DFT results

Calculations on cubic antiperovskite Mn3AgN with GGA-PBE yield a magnetic moment of 2.03 μB per atom.